crystal  space group  case  theory  remark  reduction of the lattice thermal conductivity at 300 K [%]  added thermal resistivity at 300 K [m K/kW]
bixbyite indium oxide  Ia-3  P atom occupying an O lattice site, charge +1, P relaxed off the site, no free-carrier scattering, 1e20 defects/cm³  HSE06 (partly with r2SCAN force constants) + T-matrix and Boltzmann transport  the same calculation in r2SCAN missed its lab check on dopants that give free carriers; the defect's scattering is probably a little low  20  20
aluminum nitride  -  O interstitial, neutral, 1e20 defects/cm³, averaged over directions  PBEsol (partly with r2SCAN force constants) + T-matrix and Boltzmann transport  the same calculation in r2SCAN missed its lab check  45  2.6
rhombohedral indium gallium zinc oxide  R3m  Au atom occupying an In lattice site, ordered model, charge +2, no free-carrier scattering, 1e20 defects/cm³, averaged over directions  r2SCAN + T-matrix and Boltzmann transport  this method missed its lab check on dopants that give free carriers; the defect's scattering is probably a little low; the change in the bonds probably reaches beyond the atoms calculated; the real, disordered material conducts heat much less well; probably a little high, from the phonon mesh  15  7.3
4H-silicon carbide  -  F atom occupying a C lattice site, 4H polytype, hexagonal (h) C site, neutral, 1 unpaired electron, F relaxed off the site, 1e20 defects/cm³, averaged over directions  PBEsol (partly with r2SCAN force constants) + T-matrix and Boltzmann transport  the same calculation in r2SCAN missed its lab check; leaves out scattering by the defect's spin or reorientation; may not be converged in the phonon mesh; from a small supercell, whose images affect the defect strongly; rough, as an atom is too loosely held to be harmonic  70  5.4
gallium arsenide  -  B atom occupying an As lattice site, charge -2, no free-carrier scattering, 1e20 defects/cm³  PBEsol (partly with r2SCAN force constants) + T-matrix and Boltzmann transport  the same calculation in r2SCAN missed its lab check on dopants that give free carriers; the defect's scattering is probably a little low  23  8.4
beta-Ga2O3  C2/m  vacancy on Ga's site, tetrahedral Ga site, charge -3, no free-carrier scattering, 1e20 defects/cm³, averaged over directions  r2SCAN + T-matrix and Boltzmann transport  this method missed its lab check on dopants that give free carriers; the defect's scattering is probably a little low; the change in the bonds probably reaches beyond the atoms calculated; probably a little high, from the phonon mesh; a lower structure may have been missed; this charge state may not be the stable one  28  21
zinc-blende GaP  F-43m  interstitial Cu, charge +1, no free-carrier scattering, 1e20 defects/cm³  PBEsol (partly with r2SCAN force constants) + T-matrix and Boltzmann transport  the same calculation in r2SCAN missed its lab check on dopants that give free carriers; the defect's scattering is probably a little low; may not be converged in the phonon mesh  65  19
magnesium oxide  -  Cl atom occupying an O lattice site, charge +1, no free-carrier scattering, 1e20 defects/cm³  r2SCAN + T-matrix and Boltzmann transport  this method missed its lab check on dopants that give free carriers; the defect's scattering is probably a little low  19  4.4